First-principles data

The vacancy–Cl complex (v_Y–Cl_i) in hexagonal YAl3 (P63/mmc) was studied in RPBE + defect scattering theory (remark: not checked against measurements; another form may be the real one), where its isotropic average of the dilute-limit defect resistivity per at.% equals 55.2 μΩ cm per at.%.

Within LAK + defect scattering theory, the vacancy–O complex (v_Ta–O_i) in cubic Ta (Im-3m) is found to have a dρ_0/dc (c → 0) of 9.34 μΩ cm per at.%.

Within r2SCAN + defect scattering theory, the rearranged defect that started as C on the Al site in orthorhombic ReAl6 (Cmcm) (begun on the 8e Al site) (remark: not checked against measurements; only the initial slope, as a whole at.% may add far less; a host atom left its site as it relaxed; another form has nearly the same energy) is found to have an isotropic average of the dilute-limit defect resistivity per at.% of 98.6 μΩ cm per at.%, a residual resistivity increase per at.% of defects along [100], dilute limit of 155 μΩ cm per at.%, a specific residual resistivity along the b axis (dilute limit) of 79.5 μΩ cm per at.% and a c-axis residual resistivity per atomic percent in the dilute limit of 60.9 μΩ cm per at.%.

Within r2SCAN + defect scattering theory, the vacancy–O complex (v_Al–O_i) in cubic LiAl3 (Pm-3m) (remark: not checked against measurements) is found to have a dρ_0/dc (c → 0) of 12.3 μΩ cm per at.%.